With DFT-r2SCAN, we obtain for As substituting for Ge (site 2 of 4) in Si8CGe7 (Amm2) (14.3% As) a near-Fermi-level density of states (DOS, window half-width ≈ 0.4 eV) of 0.134 states/eV per atom.
With MACE-MPA-0 (machine-learned potential), we obtain for a neutral Ru vacancy in TaRu3 (Pm-3m) (32-atom cell, Ta-rich) a formation enthalpy of 2.1 eV.
Calculations on Cu_i⁰ in β-salt of tartar (36-atom cell) with DFT-PBEsol yield a net spin magnetisation per cell of 1 Bohr magnetons.
With TPSS, we obtain for BaAsBr (Cc) (remark: doubtful: the cells may differ in a second way, such as a distortion that only some of them made, so their differences needn't come from the stated change) a theoretical E_g of 0.2 eV.
Calculations on the (010) surface plane of PdCdO3 (Cc) (7.1 Å film) with DFT-PBEsol yield a theoretical E_g of 0.0 eV.
Calculations on the (100) surface plane of lautite (CuAsS) (11.2 Å film) with MACE-MPA-0 (machine-learned potential) yield a surface energy of 0.4 J/m2.
With MACE-MPA-0 (machine-learned potential), we obtain for a neutral Ge-on-Si antisite in Ge3Si3N8 (P-6) (28-atom cell, from the pure elements) a formation enthalpy of 2.5 eV.
Calculations on the (10-10) surface of ScVC2 (R-3m) (3.5 Å film) with DFT-PBE yield a mean nearest-neighbour distance of 1.918 Å, a film thickness t from the outermost nuclear positions of 2.593 Å and a min. internuclear distance of 1.539 Å.